DFT results

Compound  Space group  Case  Method  Remark  Result
chalcopyrite MgSiN2  I-42d  -1% uniaxial strain along [001]  revPBE  doubtful: the differences between the cells may be largely numerical noise or rounding  mh* (harmonic average over directions) 1.436 m0
YGaN2  P3m1  -  r²SCAN+rVV10  -  calculated lowest direct bandgap 1.424 eV